1. α-quartz SiO2 (space group P3221), (0001) surface, 10.9 Å film: r2SCAN ionisation energy 8.69 eV; vs measured: SiO2 (amorphous): ionisation energy 9.4 eV
2. B1 CaO(110) slab, d$_{slab}$ = 8.6 Å: HSE06@PBE ionisation energy 4.79 eV
3. Y2Si3N4O3 (space group P-421m), (100) surface, 7.6 Å film: WC ionisation energy 4.31 eV
4. Bi$_{3}$SbSe$_{3}$Te$_{3}$, atomically thin sheet: revPBE (remark: doubtful) ionisation energy 5.59 eV
5. Ga5AsSb4 (space group I-4m2), (100) surface, 6.5 Å film: PBE ionisation energy 4.59 eV
6. GeSb2Se2Te2, neutral Te vacancy (3-fold site) in a sheet, 28-atom cell: revTPSS (remark: doubtful) ionisation energy 4.72 eV
7. α-quartz GeO$_{2}$(0001) slab (space group No. 154), d$_{slab}$ = 7.6 Å: PBEsol ionisation energy 8.24 eV
8. InGaO$_{3}$(0001) slab (space group No. 148), d$_{slab}$ = 14.1 Å: PBEsol ionisation energy 6.22 eV